First-principles data

| Formula | Symmetry | Method | Result | experimental value |
|---|---|---|---|---|
| Ti4Fe5Co7 | P-43m | r²SCAN | largest atomic moment 3.11 μB; magnetisation 1.31 T; size of the spin polarisation at Fermi level 60 %; lead of parallel spins over the best other order 904 meV per magnetic atom | - |
| Mn2GeO6 | P21 | r²SCAN | volume 9.2 Å³ per atom | - |
| YPtSi2 | Immm | GGA-PBE | volume 18.1 Å³ per atom | - |
| KRhSn3 | Pm-3m | r²SCAN | calculated band gap 0.00 eV | - |
| K2CaY2Se5 | P2/m | r2SCAN+rVV10 | density 4.09 g/cm³; cohesive energy 4.72 eV/atom | - |
| LaAuO2(SeO4) | P-1 | r2SCAN+rVV10 | density 6.19 g/cm³; cohesive energy 4.58 eV/atom | - |
| Hf2Fe2In | P4/mbm | r²SCAN | bulk modulus 118 GPa | - |
| ordered SrBr0.5Cl1.5 | Pn-3m | r2SCAN+rVV10 | calculated least direct gap 5.50 eV | - |
| TaVRu2 | Fm-3m | GGA-PBE | volume 14.9 Å³ per atom | - |
| spinel CdCr2S4 | Fd-3m | GGA-PBE | density 4.18 g/cm³; energy above competing phases -8 meV/atom; cohesive energy 3.75 eV/atom | density 4.26 g/cm³ (spinel, X-ray) |
| KAgTe2 | I4/mmm | r2SCAN+rVV10 | magnetic moment 0.00 μB per atom | - |
| V4Mo2Ge3C3 | P-6m2 | r²SCAN | bulk modulus 215 GPa | - |